Formula  Case  Method  Remark  Result
CH3NH2(a) → CH3NH(a) + H(a) on the Mo(321) facet  -  rev-vdW-DF2  this method missed its lab check  activation barrier relative to the adsorbed reactant 0.64 eV; ETS relative to the gas-phase reactant -0.72 eV
decomposition of adsorbed COH to adsorbed OH and adsorbed atomic carbon on Si-terminated TaSi2(10-12)  -  optB88-vdW//rev-vdW-DF2  the same calculation in rev-vdW-DF2 missed its lab check  activation barrier relative to the adsorbed reactant 0.59 eV
reaction CH3CH(C)CH3(a) → CH3C(C)CH3(a) + H(a) on Al-terminated γ-TiAl(110)  -  r2SCAN+rVV10//rev-vdW-DF2  the same calculation in rev-vdW-DF2 missed its lab check; the slab's lower magnetic state isn't used  activation barrier relative to the adsorbed reactant 0.95 eV
RuCl2(CO)2* dissociation into RuCl2(CO)* and CO* on Cl-precovered Ru(0001) (5.9 Cl/nm²)  1.02 nm² cell  optB88-vdW//rev-vdW-DF2  the same calculation in rev-vdW-DF2 missed its lab check on clean surfaces' barriers; the barrier may be too high, as the path starts above the reactants' lowest state; the saddle has no imaginary mode on a rigid slab; the barrier may be too low, as DFT didn't follow the whole path; an earlier saddle may be higher  activation barrier relative to the adsorbed reactant 1.18 eV; ΔEa,app (covered − clean), with gas-phase reference states 2.90 eV